Computed values

Co (cobalt metal) [P63/mmc], decohesion at a (0001) layer of arsenic atoms substituting for cobalt, As coverage 4.78 atoms nm⁻² or 1 per 4 primitive 1×1 cells, no net cell charge, cleavage through a 1.98 Å interlayer gap
functional: RPBE on rescaled PBEsol geometries
remark: the same calculation in PBEsol missed its lab check
E_seg per As atom (bulk → relaxed cleavage surface, negative values weaken cohesion): -1.37 eV
relative change in relaxed cleavage energy compared with the pristine crystal: -26.4 %